crystal & symmetry & method & result \\
\hline
CaMg$_{2}$NpO$_{6}$ & R3 & r2SCAN & electron effective mass 32.00 electron masses \\
Ta2NiB2 & P4/mbm & r2SCAN & mean interband ε2 from 800 to 2500 nm 30 \\
Zr$_{2}$PtGa$_{3}$ & Fmmm & r2SCAN & mean Bader basin volume (Zr) 14.7 Å³; mean Bader basin volume (Pt) 23.7 Å³; mean Bader basin volume (Ga) 17.2 Å³ \\
Tl2PbGeCl6 & C2/m & r2SCAN shifted to the HSE06 gap+SOC & refractive index at long wavelengths 2.20; electronic permittivity 4.85; refractive index at 589 nm 2.44; birefringence at long wavelengths 0.058; birefringence at 589 nm 0.097; onset of direct absorption at 1 per μm 2.07 eV \\